formula & symmetry & case & method & remark & HSE06 depth of the valence band maximum below the vacuum level [eV] & E_vac − E_C (HSE06) [eV] \\
\hline
tetragonal SmOI & P4/nmm & (001) face & HSE06, as a correction to r²SCAN+rVV10 & 4f levels left out & 6.92 & 2.36 \\